initially clean Al(110) with 1.1 F atoms added per nm², recoil ejection of AlF from the surface, single trajectory, recoil energy 2.492 eV, whole AlF group kicked along the outward surface normal, 7 Al–Al bonds to the surface, group's Al atom 1.68 Å below the topmost atom, 0.90 nm² cell, 0 K / r2SCAN molecular dynamics / F$_{restoring}$ on AlF at t = 16.52 fs 1.11 eV/Å / F$_{restoring}$ on AlF at t = 35.39 fs 1.20 eV/Å / F$_{restoring}$ on AlF at t = 58.28 fs 0.93 eV/Å / F$_{restoring}$ on AlF at t = 84.43 fs 0.66 eV/Å / F$_{restoring}$ on AlF at t = 120.39 fs 0.40 eV/Å